{"formula": "H4MnO2F2", "sg": "C2/m", "xc": "PBEsol+SOC", "magnetic moment per atom [μ_B/atom]": 0.56}
{"formula": "TlCdCrF6", "sg": "P312", "xc": "GGA-PBEsol", "magnetic moment per atom [μ_B/atom]": 0.33}
{"formula": "LiSmS2", "sg": "R-3m", "xc": "PBEsol+SOC", "magnetic moment per atom [μ_B/atom]": 1.24}
{"formula": "Ni2SiO4", "sg": "Fd-3m", "case": "under 10 GPa", "xc": "HSE", "magnetic moment per atom [μ_B/atom]": 0.57}
{"formula": "Fe2Rh5Cu", "sg": "I4/mmm", "xc": "GGA-PBEsol", "magnetic moment per atom [μ_B/atom]": 0.00}
{"formula": "FePd2PtNi4", "sg": "Pmmm", "case": "at the lattice parameters of FeCo2PtNi4", "xc": "optB86b-vdW", "magnetic moment per atom [μ_B/atom]": 0.74}
{"formula": "Ba3EuTi4O10", "sg": "I4/mmm", "xc": "rMS-RPBEl", "magnetic moment per atom [μ_B/atom]": 0.42}
{"formula": "Gd2CN2O2", "sg": "P-3m1", "case": "-0.75% biaxial strain in the (0001) plane", "xc": "GGA-PBEsol", "magnetic moment per atom [μ_B/atom]": 2.00}
{"formula": "CaLaGdCu6", "sg": "P6/mmm", "xc": "HSE", "magnetic moment per atom [μ_B/atom]": 0.86}
{"formula": "FeRu2Rh", "sg": "I-4m2", "xc": "r²SCAN", "remark": "not the ground state", "magnetic moment per atom [μ_B/atom]": 0.65}
{"formula": "SrCrF6", "sg": "R-3m", "xc": "DFT-LDA", "magnetic moment per atom [μ_B/atom]": 0.25}
{"formula": "CrAlF6", "sg": "P4/mmm", "case": "spins parallel", "xc": "HSE", "magnetic moment per atom [μ_B/atom]": 0.38}